DFT results

Task: estimate the LAK on r2SCAN geometries result for an O atom (bonded to 2 In and 1 Zn; 2.57 Å from the defect) at interstitial H (charge -1; as H on metal; nearest metals Zn at 1.7 Å, In at 1.9 Å, Zn at 2.2 Å, In at 2.5 Å and Zn at 2.9 Å) in amorphous indium zinc oxide with an atomic In:Zn ratio of 1:3 (remark: such values missed their lab check; a learned potential made the glass; usually not the lowest form at this charge).
Answer: quadrupole coupling C_Q of ¹⁷O -3.18 MHz

Task: estimate the r2SCAN meta-GGA result for diffusion of the interstitial Al along the Σ3 (111)[1-10] symmetric tilt grain boundary in rock-salt TiN (remark: not checked against measurements).
Answer: segregation energy from the same defect in bulk TiN (negative if bound) -0.22 eV

Q: What does DFT (PBEsol) give for cubic iron (Fe) (space group Im-3m, no. 229) (under [110] uniaxial tensile stress) (remark: past the first instability in PBEsol)?
A: The transverse strain (along [001], at 15% tensile strain) is -4.9 %, the transverse strain (along [001], at 17.5% tensile strain) is -5.6 %, the transverse strain (along [001], at 20% tensile strain) is -6.3 %, the transverse strain (along [001], at 22.5% tensile strain) is -7.1 %, the transverse strain (along [001], at 25% tensile strain) is -7.6 % and the transverse strain (along [001], at 27.5% tensile strain) is -8.0 %.

Task: estimate the HSE06 on r2SCAN geometries result for GaAlAs₂ (P-4m2) doped with carbon to 6.8×10²⁰ cm⁻³ (3.12% of the arsenic sites) (atomically ordered alloy, neutral dopants on a regular lattice, r2SCAN cell of the dopant-free crystal, SOC off) (remark: this method missed its lab check).
Answer: computed change in the band gap on doping (between the host-like band edges) -0.057 eV

Task: estimate the ωB97M-V/SMD//B3LYP-D4 result for the third transition state in the aqueous cleavage of the Ge-N bond of GeF3-NHGe(OH)3 (a cluster model of the oxidised surface of a nitride of Ge) by HCl (3 further explicit waters, etchant at 1 mol/L, its parts already together, associative path; at this point: Ge-O forms).
Answer: Ge-N Wiberg bond order (bond to the leaving group) 0.52, intrinsic atomic orbital charge on the central Ge 1.69 e, intrinsic atomic orbital charge on the leaving N -0.88 e and Ge-O Wiberg bond order (forming bond) 0.04

Q: What does r2SCAN molecular dynamics give for the recoil ejection of SiCl from the surface of Cl-modified (100) Si (2×1 reconstruction, starting termination of 1 OH + 1 H per dimer, OH on one side of the row only, 0.8 Cl-for-OH substitutions per nm²) (10.16 eV center-of-mass recoil of SiCl along the outward normal, with its Si atom 2.10 Å below the highest atom and 3 Si-Si bonds to the substrate, cell area 1.18 nm², T = 0 K, one trajectory)?
A: The rise of the SiCl (at 10.3 fs) is 0.56 Å, the rise of the SiCl (at 19.3 fs) is 1.01 Å, the rise of the SiCl (at 31.3 fs) is 1.51 Å, the rise of the SiCl (at 46.3 fs) is 2.03 Å, the rise of the SiCl (at 62.8 fs) is 2.50 Å and the rise of the SiCl (at 85.3 fs) is 3.02 Å.

Task: estimate the r2SCAN+rVV10 with HSE06 band edges result for Cu substituting for Zn in tetragonal MgZnSe₂ (space group P-4m2, no. 115) (alloy with an ordered atomic arrangement) (remark: less sure for a partly filled d or f shell; the host's gap may be too narrow; this method missed its lab check).
Answer: transition level above valence band (+1/0) 0.38 eV, transition level below conduction band (+1/0) 2.57 eV, transition level above valence band (0/-1) 1.14 eV and transition level below conduction band (0/-1) 1.81 eV

Q: What does r2SCAN+rVV10 give for the band of the bend of OH bonded to two Hf (the 4th highest in wavenumber of 4 such; one mode per cell) at the reacting site after the step O-H* + SiH3(NSi2H6) → O-SiH3* + disilazane on hydroxylated monoclinic HfO2(-111), with 2.3 terminal OH and 2.3 bridging OH per nm² (1.3 nm² cell) (remark: not checked against measurements; the product may have lower forms)?
A: The infrared intensity (per cell, field normal to the surface) is 30 km/mol.

Q: What does r2SCAN ΔSCF on r2SCAN+rVV10 geometries give for a surface Rh atom (bonded to 9 Rh, and to O of the adsorbate; 0.1 Å above the adsorbate-free surface's top heavy atom; one of 2 alike) beside reacted Cr(CO)6 (split into C4CrO4 (on Rh) and 2 × CO (on Rh)) on clean Rh(111) surface (surface coverage 1.01 nm⁻²) (remark: its lab check passed, but had no case like this; other products may be lower)?
A: The core-level Rh 3d5/2 binding energy (from the Fermi level, calibrated to one measured line) is 306.92 eV, the core-level Rh 3d5/2 binding-energy shift (relative to the substrate's own line) is -0.30 eV, the initial-state part of the Rh 3d5/2 shift (relative to the substrate's own line) is -0.36 eV and the final-state (screening) part of the Rh 3d5/2 shift (relative to the substrate's own line) is 0.06 eV.

Q: What does r2SCAN on HSE06 geometries give for a N–N defect pair (N_O–N_O) in zircon (ZrSiO₄) (charge -1, spin 1/2, about C1 symmetry, nucleus: Si with 3 O at 1.62 to 1.63 Å and 1 N at 1.71 Å, 1.71 Å from the atom with the most spin) (remark: this charge is never the stable one; the isotropic part lacks core polarization)?
A: The isotropic ²⁹Si hyperfine coupling a is 31.4 MHz and the axial ²⁹Si hyperfine coupling b (A∥ = a + 2b) is 0.94 MHz.

Q: What does r2SCAN meta-GGA give for cubic barium stannate (BaSnO₃) (space group Pm-3m, no. 221) (cubic perovskite phase, loaded in tension along [100] under uniaxial-stress conditions) (remark: this method missed its lab check; in r2SCAN an instability sets in before the peak)?
A: The ideal tensile strength (first peak of the true stress) is 20.3 GPa and the ratio of the ideal strength to the Young's modulus is 0.081.

Task: estimate the PW6B95-D3(BJ)//ωB97X-D3(BJ) result for the product complex of the gas-phase ligand exchange SiH(N(CH3)2)3 + Zn(C2H5)2 → Si(CH2CH3)(N(CH3)2)3 + ZnH(C2H5) (2S+1 = 1) (remark: not checked against measurements).
Answer: enthalpy at 298 K relative to the separated reactants -76.7 kJ/mol

Q: What does ωB97M-V//r2SCAN+rVV10 give for the etch step XeF2(g) → F (on 1 Si) + XeF (on 1 C) (XeF2 breaking its Xe-F bond) on bare 4H-SiC(11-20) (A = 1.07 nm² per surface cell) (remark: not checked against measurements)?
A: The reaction energy (from the separated reactants to the product) is -4.14 eV.

Task: estimate the RPBE result for an As dangling bond (backed by two Ga and one As) near the interface of Al2O3 on As-terminated GaAs(001) (1.6 Å into the GaAs from interface 2, the lower As-terminated (001) face of GaAs against Al2O3, total charge 0, reaction: As-H + H2O → As-OH + H2) (remark: one path at one site in one model; an end point may not be fully relaxed; the path dips below its start; not checked against measurements).
Answer: energy of the initial state relative to the neutral passivated site alone and H2O in the gas 0.36 eV

Q: What does r2SCAN meta-GGA give for Au substituting for Ti in tetragonal strontium titanate (total spin moment of 0 μB in the +1 charge state and 1 μB in the 0 charge state) (remark: one charge is never the lowest (negative U); depends on the cell's size; may include a distortion of the host itself)?
A: The mass-weighted displacement ΔQ between the charge states (+1/0) is 6.16 amu^½ Å and the largest displacement of an atom between the charge states (+1/0) is 0.38 Å.

Task: estimate the DD-PBE0 on HSE06 geometries result for a Sc–C defect pair (Sc_Zr–C_O) in monoclinic zirconia (space group P2₁/c, no. 14) (charge +1, spin 1, on the O site with 3 Zr at a mean 2.09 Å, about C1 symmetry, nucleus: O with 4 Zr at 2.12 to 2.33 Å, 2.59 Å from the atom with the most spin).
Answer: isotropic ¹⁷O hyperfine coupling a -11.1 MHz, axial ¹⁷O hyperfine coupling b (A∥ = a + 2b) -2.78 MHz, quadrupole coupling eQVzz/h of ¹⁷O -0.94 MHz and net spin on the atom (in its Voronoi cell) 0.040 electrons

Task: estimate the r2SCAN meta-GGA result for an ordered alloy with Ca substituting for 1 of 16 Cu atoms in copper (Cu) (space group Fm-3m, no. 225) (charge-neutral Cu₁₅Ca supercell (Im-3m) under uniaxial tensile stress along [110]).
Answer: transverse strain (along [001], at 1% tensile strain) -0.8 %, transverse strain (along [001], at 2.5% tensile strain) -2.2 %, transverse strain (along [001], at 3.8% tensile strain) -3.4 %, transverse strain (along [001], at 4.4% tensile strain) -4.0 %, transverse strain (along [001], at 5% tensile strain) -4.6 % and transverse strain (along [001], at 6.1% tensile strain) -5.8 %

Task: estimate the rev-vdW-DF2 result for acac adsorbed on Al-terminated NiAl(100) (acac: acetylacetonate).
Answer: net Bader charge on the adsorbate -3.79 e, work function change on adsorption (one adsorbate per 1.0 nm²) -0.16 eV and highest harmonic wavenumber of the adsorbate 2998 cm-1

Q: What does harmonic transition-state theory on optB88-vdW//rev-vdW-DF2 give for Mo(CH₂CHCHCH₂)₃* → Mo(CH₂CHCHCH₂)₂(CH₂CHCCH₂)* + H* on Mo(110) precovered with 9.1 CO/nm² (lateral cell area: 1.75 nm²) (remark: the same calculation in rev-vdW-DF2 missed its lab check on clean surfaces' barriers; any barrier to entering the layer is left out; may be too fast, as any rise to the separated fragments isn't counted)?
A: The log10 of the reaction probability per collision from the gas (300 °C, if the layer doesn't block it) is -5.1.

Task: estimate the r2SCAN meta-GGA result for an Y–Al defect pair (Y_La–Al_La) in hexagonal lanthanum oxide (space group P-3m1, no. 164) (charge 0, C1 but nearly Cs symmetry, local vibrational mode: the 2nd highest of 4, mostly of atoms other than the defect's Al) (remark: its lab check passed, but had no case like this).
Answer: isotope shift of the harmonic wavenumber (¹⁸O in place of ¹⁶O at an O 1.80 Å from the defect's Al) -20.6 cm-1

Q: What does HSE06 at r2SCAN's lattice give for an Y–N defect pair (Y_Hf–N_O) in HZO (HfZrO₄) (space group Pc, no. 7) (polar orthorhombic phase, alternating Hf and Zr (001) planes, 0 charge state, 3-fold coordinated O site, C1 symmetry)?
A: The bond length N-O (at the defect) is 1.497 Å.

Q: What does transition-state theory on r2SCAN+rVV10 give for the etch step (*Ge)2(*GeH)Si(OH) + HBr(g) → (*Ge)(*GeH)SiBr(OH) + *GeH (HBr breaking the Si-Ge back bond) on Si0.5Ge0.5(100), with OH on each dimer's Si and H on its Ge, on alternate sides of the row (at the Si that starts bonded to O at 1.66, Ge at 2.39, Ge at 2.39 and Ge at 2.46 Å, whose 2.39 Å bond breaks, 1.22 nm² cell) (remark: this method missed its lab check on barriers; one random arrangement of the alloy)?
A: The log10 of the rate of crossing the barrier in s⁻¹ (from the gas at 1 Torr, per free site, 25 °C) is -3.1, the log10 of the rate of crossing the barrier in s⁻¹ (from the gas at 1 Torr, per free site, 250 °C) is -0.9, the log10 of the rate of crossing the barrier in s⁻¹ (from the gas at 1 Torr, per free site, 600 °C) is 0.4, the log10 of the rate constant of crossing the barrier in s⁻¹ (from the adsorbed state, 25 °C) is 0.0, the log10 of the rate constant of crossing the barrier in s⁻¹ (from the adsorbed state, 250 °C) is 5.4 and the log10 of the rate constant of crossing the barrier in s⁻¹ (from the adsorbed state, 600 °C) is 8.3.

Task: estimate the r2SCAN+rVV10 result for a C atom (in C4H12N2Si; bonded to 3 H and N; one of 4 alike) of reacted SiH2(NMe2)2 (split into C4H12N2Si (on Ir) and 2 × H (on Ir)) on clean Ir(111) surface (surface coverage 0.98 nm⁻²) (remark: other products may be lower).
Answer: shortest bond length C-H 1.09 Å, longest bond length C-H 1.10 Å, bond length C-N 1.46 Å and height above the adsorbate-free surface's top heavy atom 4.1 Å

Q: What does rev-vdW-DF2 give for the reaction Ru(Me-amd)2(CO)2* + O* → Ru(Me-amd)(CO)2* + CH3NC(CH3)(O)NCH3* on Ru(10-15) precovered with 5.9 O per nm² (1.69 nm² cell, Me-amd: N,N'-dimethylacetamidinate) (remark: this method missed its lab check on clean surfaces' barriers; the layer rearranges into a higher form than its reference, and a lower one may exist; the search may have missed a lower arrangement of the layer; the path's real top is probably higher; only an estimate, as no saddle converged)?
A: The activation barrier from the separately adsorbed reactants is 1.29 eV.